Crystal, Functional, Remark, Result
gas-phase reaction GaCl2(OPh) → GaCl2 + OPh, a collision-limit estimate on PBE0-D3(BJ), not checked against measurements, "log10 k∞ (s⁻¹), upper bound, 200 °C -10.8; log10 k∞ (s⁻¹), upper bound, 300 °C -5.5; log10 k∞ (s⁻¹), upper bound, 400 °C -1.8"
gas-phase dissociative electron attachment e⁻ + GaMe2(OEt) → GaMe2⁻ + OEt, ωB97M-V//ωB97X-D3(BJ), not checked against measurements; a structure keeps a stray imaginary mode, thermochemical reaction threshold ΔE(0 K) 3.03 eV